Compound & Symmetry & System & Theory & Remark & Result & observed \\
\hline
CuIn & P63/mmc & - & TM & - & DOS within ~0.2 eV of EF 0.448 states/eV per atom; average Fermi velocity 10.02 10⁵ m/s & - \\
ScZnCoGa & F-43m & - & DFT-PBEsol & - & average volume per atom 14.1 Å3/atom & - \\
HfNb2VC4 & P4/mmm & - & DFT-r2SCAN & - & formation enthalpy -0.71 eV per atom & - \\
CoZnSn2O6 & R3 & - & DFT-PBEsol & - & DOS within ~0.2 eV of EF 0.289 states/eV per atom; spin polarization around the Fermi energy -97.33 %; G_Hill 47.41 GPa; E_Hill 130.0 GPa; C11 288.2 GPa; C12 162.2 GPa & - \\
CdSbP & P1 & - & DFT-r2SCAN & - & a-axis length 4.776 Å; unit cell dimension b 6.252 Å; c-axis length 6.266 Å; crystal density 5.466 g/cm^3; mean distance to the closest neighbouring atom 2.470 Å; Cd–neighbour distance averaged over the 4 closest atoms 2.789 Å & - \\
Sn2PtS3Se3 & P3m1 & - & SevenNet-l3i5+D3(BJ) (machine-learned potential) & - & formation enthalpy -0.43 eV per atom & - \\
Ti3Ru3BP2 & P-62m & - & DFT-r2SCAN & - & formation enthalpy -1.02 eV per atom & - \\
CsMgAuSe2 & Cmme & - & PBE0 & - & calculated band-gap energy 3.76 eV & - \\
ZrTiAs & I4/mmm & at 15 GPa & rMS-RPBEl & - & DOS within ~0.2 eV of EF 0.476 states/eV per atom & - \\
RaAu2Cl6 & Immm & - & DFT-PBEsol & - & average volume per atom 27.5 Å3/atom & - \\
hafnium titanate & I4_1/amd & on the lattice of HfSiO4 & DFT-PBEsol & - & calculated band-gap energy 4.01 eV & HfTiO4 (orthorhombic, Pbcn): optical gap 3.42 eV (film, as deposited, indirect allowed transition, XPS Hf:Ti 0.48:0.52, optical absorption) \\
Mg5HgO6 & C2/m & - & BEEF-vdW & - & formation enthalpy -2.27 eV per atom & - \\
ZrTi2ZnIn2 & I4/mmm & - & PET-OMat-S (machine-learned potential) & - & K0 94 GPa & - \\
WTi2Al & P4_2/mmc & - & PBEsol+DMFT & - & largest long-lived d-shell local moment in the paramagnetic state 0.277 μ_B; largest unscreened (instantaneous) d-shell local moment 1.647 μ_B; QP mass enhancement 1.215 & - \\
SrMoS4 & I41/a & - & DFT-r2SCAN & doubtful & direction-averaged optical dielectric constant 6.185; direction-averaged n(0) 2.487 & - \\
Fe2CoGe & P4/mmm & - & PBEsol+SOC & - & DOS within ~0.4 eV of EF 0.985 states/eV per atom; largest local magnetic moment (spin contribution) 2.211 μ_B; maximum absolute local orbital moment 0.052 μ_B & - \\